DFT-PBEsol run on α-cristobalite SiO2(101) surface with 4.9 single silanol groups per nm², band of the symmetric Si-O stretch of O bonded to C and Si (mixed with the skeletal bend at Si bonded to C and three O; one mode per cell) at the reacting site after the step O-H* + Si(nPr)(OMe)3 → O-Si(nPr)(OMe)2* + MeOH, 1.6 nm² surface cell (remark: such values missed their lab check in r2SCAN+rVV10; the product may have lower forms) finished: wave number (harmonic) = 761 cm^-1
DFT-PBEsol run on Si(001)-2×1 with all other surface sites capped by H, band of the rock of SiH2 bonded to C and Cl (mixed with the antisymmetric Si-C stretch of C bonded to four Si; skeletal bend at Si bonded to C, Cl and two Si; one mode per cell) at the reacting site after the step SiH2Cl2(g) → SiH2Cl* + Cl* (at the two atoms of one dimer (bare Si and bare C)), 2.4 nm² surface cell (remark: the product may have lower forms) finished: wave number (harmonic) = 615 cm^-1